Relaxed structures from a DFT study of SiC(CH3)(NCH3)2 adsorbed on Ni(111)

They can include metastable forms and reference structures, such as a clean host or a free molecule. Learned potentials proposed many of the starting structures, and made any amorphous part.

A slab (C4H9N2Ni64Si, net moment 38.2 μB), relaxed in rev-vdW-DF2 with the first 32 atoms held:
80
Lattice="9.8909 0 0 -4.9455 8.5658 0 0 0 22.5" pbc="T T F"
Ni 0 0 6
Ni 2.473 0 6
Ni 4.946 0 6
Ni 7.418 0 6
Ni -1.236 2.141 6
Ni 1.236 2.141 6
Ni 3.709 2.141 6
Ni 6.182 2.141 6
Ni -2.473 4.283 6
Ni 0 4.283 6
Ni 2.473 4.283 6
Ni 4.946 4.283 6
Ni -3.709 6.424 6
Ni -1.236 6.424 6
Ni 1.236 6.424 6
Ni 3.709 6.424 6
Ni 0 1.428 8.019
Ni 2.473 1.428 8.019
Ni 4.946 1.428 8.019
Ni 7.418 1.428 8.019
Ni -1.236 3.569 8.019
Ni 1.236 3.569 8.019
Ni 3.709 3.569 8.019
Ni 6.182 3.569 8.019
Ni -2.473 5.71 8.019
Ni 0 5.71 8.019
Ni 2.473 5.71 8.019
Ni 4.946 5.71 8.019
Ni -3.709 7.852 8.019
Ni -1.236 7.852 8.019
Ni 1.236 7.852 8.019
Ni 3.709 7.852 8.019
Ni 1.245 0.71 10.027
Ni 3.711 0.71 10.031
Ni 6.182 0.701 10.029
Ni 7.419 2.801 9.971
Ni 2.482 2.857 10.023
Ni 4.957 2.864 10.046
Ni -1.194 5.012 10.008
Ni 3.718 4.999 10.041
Ni 6.168 5.011 9.984
Ni -0.005 7.128 10.047
Ni 2.481 7.138 10.027
Ni 4.953 7.143 10.026
Ni 8.67 0.738 10.072
Ni -0.011 2.879 10.094
Ni 1.231 4.973 10.078
Ni -2.45 7.117 10.078
Ni 7.427 4.228 11.779
Ni 0.009 0.004 12.022
Ni 4.949 0.002 12.02
Ni 7.427 0.008 12.031
Ni 1.29 2.128 11.998
Ni 3.722 2.13 12.037
Ni 6.172 2.117 12.036
Ni 2.523 4.27 12.035
Ni 1.285 6.432 11.995
Ni 3.716 6.434 12.027
Ni -2.455 8.56 12.037
Ni 4.951 4.266 12.12
Ni -3.723 6.461 12.088
Ni 8.62 2.166 12.196
Ni -1.251 6.393 12.195
Ni 0.069 4.268 12.413
Si 6.527 4.888 13.637
N -0.875 3.174 13.808
N -0.679 5.491 13.805
H 0.449 1.593 14.245
H 0.829 6.908 14.216
C -1.513 4.399 14.387
C -0.07 2.404 14.779
C 0.187 6.198 14.764
H 0.693 3.029 15.274
H 0.84 5.504 15.319
H -0.715 1.943 15.546
H -0.416 6.782 15.481
C -1.666 4.395 15.905
H 7.556 3.57 16.194
H -2.145 5.33 16.23
H -0.723 4.284 16.459

A slab (C4H9N2Ni64Si, net moment 38.2 μB), relaxed in rev-vdW-DF2 with the first 32 atoms held:
80
Lattice="9.8909 0 0 -4.9455 8.5658 0 0 0 22.5" pbc="T T F"
Ni 0 0 6
Ni 2.473 0 6
Ni 4.946 0 6
Ni 7.418 0 6
Ni -1.236 2.141 6
Ni 1.236 2.141 6
Ni 3.709 2.141 6
Ni 6.182 2.141 6
Ni -2.473 4.283 6
Ni 0 4.283 6
Ni 2.473 4.283 6
Ni 4.946 4.283 6
Ni -3.709 6.424 6
Ni -1.236 6.424 6
Ni 1.236 6.424 6
Ni 3.709 6.424 6
Ni 0 1.428 8.019
Ni 2.473 1.428 8.019
Ni 4.946 1.428 8.019
Ni 7.418 1.428 8.019
Ni -1.236 3.569 8.019
Ni 1.236 3.569 8.019
Ni 3.709 3.569 8.019
Ni 6.182 3.569 8.019
Ni -2.473 5.71 8.019
Ni 0 5.71 8.019
Ni 2.473 5.71 8.019
Ni 4.946 5.71 8.019
Ni -3.709 7.852 8.019
Ni -1.236 7.852 8.019
Ni 1.236 7.852 8.019
Ni 3.709 7.852 8.019
Ni 1.25 0.717 10.013
Ni 3.717 0.704 10.013
Ni 6.185 0.698 10.012
Ni 8.652 0.717 10.01
Ni 0.011 2.857 10.025
Ni 2.478 2.861 10.015
Ni 4.948 2.869 10.031
Ni 7.421 2.864 10.017
Ni -1.235 5.002 10.031
Ni 1.247 4.998 10.024
Ni 0 7.123 10.029
Ni 4.952 7.128 10.046
Ni 3.731 5.004 10.076
Ni 6.175 5 10.071
Ni -2.489 7.116 10.072
Ni 2.509 7.113 10.066
Ni 2.494 0.008 12.01
Ni 7.416 0.017 12.014
Ni 0.001 0.074 11.959
Ni 3.7 2.107 11.989
Ni 6.205 2.103 11.982
Ni -1.24 2.155 12.016
Ni 1.247 2.155 12.025
Ni -2.456 4.279 12.026
Ni 2.502 4.257 12.046
Ni 0.001 8.563 12.02
Ni 4.968 4.204 12.14
Ni -0.034 4.263 12.06
Ni -1.235 6.424 12.051
Ni 1.247 6.478 12.059
Ni -3.721 6.459 12.172
Ni 3.741 6.464 12.191
Si 1.228 5.012 13.713
N 4.993 6.548 13.84
H 0.208 0.11 13.916
N 5.039 4.245 14.046
H 5.304 2.174 14.208
C 4.96 5.42 14.628
C 4.979 7.814 14.595
C 5.056 3.029 14.856
H 4.01 7.994 15.089
H 4.065 2.825 15.301
H -4.096 7.856 15.336
H 5.817 3.076 15.652
C 4.82 5.559 16.119
H 4.023 6.274 16.365
H 4.577 4.604 16.593
H 5.752 5.94 16.568

A slab (C4H9N2Ni64Si, net moment 38.1 μB), relaxed in rev-vdW-DF2 with the first 32 atoms held:
80
Lattice="9.8909 0 0 -4.9455 8.5658 0 0 0 22.5" pbc="T T F"
Ni 0 0 6
Ni 2.473 0 6
Ni 4.946 0 6
Ni 7.418 0 6
Ni -1.236 2.141 6
Ni 1.236 2.141 6
Ni 3.709 2.141 6
Ni 6.182 2.141 6
Ni -2.473 4.283 6
Ni 0 4.283 6
Ni 2.473 4.283 6
Ni 4.946 4.283 6
Ni -3.709 6.424 6
Ni -1.236 6.424 6
Ni 1.236 6.424 6
Ni 3.709 6.424 6
Ni 0 1.428 8.019
Ni 2.473 1.428 8.019
Ni 4.946 1.428 8.019
Ni 7.418 1.428 8.019
Ni -1.236 3.569 8.019
Ni 1.236 3.569 8.019
Ni 3.709 3.569 8.019
Ni 6.182 3.569 8.019
Ni -2.473 5.71 8.019
Ni 0 5.71 8.019
Ni 2.473 5.71 8.019
Ni 4.946 5.71 8.019
Ni -3.709 7.852 8.019
Ni -1.236 7.852 8.019
Ni 1.236 7.852 8.019
Ni 3.709 7.852 8.019
Ni 1.243 0.718 10.023
Ni 3.715 0.711 10.021
Ni 6.187 0.719 10.023
Ni 8.656 0.732 10.047
Ni 4.96 2.847 10.023
Ni 2.47 2.851 10.024
Ni 1.232 4.988 10.03
Ni 3.717 4.989 10.024
Ni 6.204 4.98 10.049
Ni -2.461 7.134 10.023
Ni 0.002 7.13 10.024
Ni 2.476 7.139 10.023
Ni 4.95 7.135 10.015
Ni -0.012 2.842 10.059
Ni 7.431 2.856 10.076
Ni -1.248 4.983 10.059
Ni 1.262 2.142 12.025
Ni 6.165 2.124 12.025
Ni 0.029 4.292 12.023
Ni 2.478 4.292 12.03
Ni 4.932 4.288 12.012
Ni -1.218 6.433 12.02
Ni 1.254 6.416 12.031
Ni 3.711 6.418 12.019
Ni 6.171 6.433 11.998
Ni 2.477 8.541 12.01
Ni 4.954 8.542 11.999
Ni 3.712 2.188 12.053
Ni -2.499 8.542 12.055
Ni 0.045 8.534 12.056
Ni -1.217 2.122 12.18
Ni -2.475 4.296 12.179
Si 3.724 0.723 13.71
N 8.55 2.158 14.079
N 7.401 4.174 14.079
H -0.035 0.522 14.216
H -3.227 6.133 14.212
C 7.882 3.113 14.736
C 9.133 1.061 14.851
C 6.763 5.24 14.851
H 8.371 0.327 15.174
H 5.746 4.962 15.185
H -0.203 1.423 15.732
H -2.525 5.536 15.726
C 7.662 2.987 16.226
H 7.598 1.936 16.527
H 6.735 3.483 16.531
H -1.4 3.448 16.788
